DFT results

formula; space group; functional; net magnetic moment μ [μB per atom]
TiW7; Im-3m; r2SCAN meta-GGA; 0.00
bismuth pyrotitanate; No. 92; r²SCANh; 0.00
La(N3)F2; P21/m; r²SCANh; 0.00
TaTe; No. 187; r2SCAN meta-GGA; 0.00